DFT results

a single Co adatom on Ni(111) under 1.5% of biaxial tension
functional: transition-state theory on r2SCAN+rVV10 with RPBE's prefactor
remark: not checked against measurements; only a scale, as the barrier is under 3 kT
adatom hop rate per path along the easy diffusion direction at 25 °C: 1.3e+11 s⁻¹
adatom hop rate per path along the easy diffusion direction at 100 °C: 2.4e+11 s⁻¹
adatom hop rate per path along the easy diffusion direction at 250 °C: 4.6e+11 s⁻¹
adatom hop rate per path along the easy diffusion direction at 400 °C: 6.6e+11 s⁻¹